First-principles data

| formula | symmetry | case | functional | remark | result |
|---|---|---|---|---|---|
| gamma-Y2Si2O7 | P21/c | (010) surface, 10.8 Å film | PBEsol | - | computed minimum direct energy gap 4.192 eV |
| Hf2Zr2C3N | R3m | neutral C-on-N antisite, 32-atom cell, from the pure elements | PBE | - | energy of formation 1.75 eV |
| MnLiAs (100) surface | P4/nmm | t$_{film}$ = 7.6 Å | PBEsol | not the ground state | surface formation energy 0.88 J/m² |
| FeKSe$_{2}$ | C2/c | neutral vacant potassium site (Va$_{\mathrm{K}}$), 32-atom supercell, elemental reference states | r2SCAN | - | energy of formation 3.29 eV |